{"formula": "InGaZnO4 in a low-density amorphous state at 4.75 g/cm³", "case": "O atom (bonded to 2 In and 1 Zn; 2.52 Å from the defect) at an O vacancy (charge 0; the missing O was bonded to 3 In; nearest metals In at 1.9 Å, In at 2.0 Å, In at 3.0 Å, Zn at 3.3 Å and In at 3.6 Å)", "xc": "HSE06 on r²SCAN geometries", "remark": "such values missed their lab check; a learned potential made the glass", "quadrupole coupling C_Q of ¹⁷O [MHz]": 5.61}